DFT results

Calculations on the (100) surface of FePd2Ni5 (I4/mmm) (5.5 Å film) with EAM (force field) yield a surface energy of 1.7 J/m². Calculations on the (001) face of CrFe2Pd8 (C2/m) (11.6 Å film) with DFT-r2SCAN (remark: not the ground state) yield a surface energy of 1.8 J/m².